formula & space group & system & method & E$_{surf}$ [J m-2] \\
\hline
monoclinic CuInSTe & #9 & (010)-oriented surface, 8.2-Å-thick slab & PET-MAD-S 1.6 (machine-learned potential) & 0.41 \\